{"compound": "cubic SrMg3Si2", "space_group": "Pn-3m", "method": "HSE06", "remark": "doubtful: it includes the strain energy of another functional's geometry", "ΔH_mix relative to Mg2Si (Fm-3m) and Sr2Si (Fm-3m) [meV/atom]": 187.8}
{"compound": "SrCaMo2O8", "space_group": "I-4", "method": "r2SCAN", "ε∞ (isotropic average)": 3.594, "long-wavelength index of refraction (isotropic average)": 1.896, "optical anisotropy Δn (ne − no)": 0.002}
{"compound": "monoclinic YSc3Al4Pb4", "space_group": "Cm", "method": "r2SCAN+rVV10", "remark": "doubtful: it includes the strain energy of another functional's geometry", "ΔHf [eV atom⁻¹]": -0.30}
{"compound": "cubic ScNbCo4", "space_group": "F-43m", "system": "+1% biaxial strain in the (110) plane", "method": "r2SCAN", "remark": "without LO-TO splitting", "highest Γ-point phonon frequency [cm⁻¹]": 333}